First-principles data

* PSBr (space group #40): r2SCAN+D4 formation enthalpy -0.26 eV/atom
* Li2ZnSi (space group #194): phonons alone in r2SCAN, at 300 K r2SCAN electron mean free path at 300 K 20.6 nm
* Ca2ThSb2I2 (space group R-3m): r2SCAN+rVV10 formation enthalpy -1.47 eV/atom
* Li2MgPb3 (space group #123): DFT-r2SCAN cell volume per atom 23.4 Å³ per atom
* K2Sn3S6 (space group #12): r2SCAN+rVV10 with independent particles and HSE06's gap IPA optical dielectric constant 7.14, difference in optical absorption threshold between polarizations 0.11 eV, theoretical maximum solar cell efficiency for a film 500 nm thick 20.4 %
* NaPt (space group #187): DFT-r2SCAN calculated bandgap energy 0.00 eV
* Cs2Tl2V2O7 (space group #164): DFT-r2SCAN DOS effective mass of electrons mde 3.72 mₑ, minimum directional electron effective mass 1.09 mₑ, heaviest principal electron mass 42.26 mₑ, CB to CB+1 separation ΔE at the CBM k-point 0.00 eV, m*_DOS,h 0.78 mₑ, smallest principal effective mass of holes 0.59 mₑ
* Al2S3 (space group R-3c): r2SCAN+rVV10 DOS effective mass of electrons mde 0.76 mₑ, minimum directional electron effective mass 0.38 mₑ, heaviest principal electron mass 0.55 mₑ, CB to CB+1 separation ΔE at the CBM k-point 1.01 eV, m*_DOS,h 2.87 mₑ, smallest principal effective mass of holes 0.82 mₑ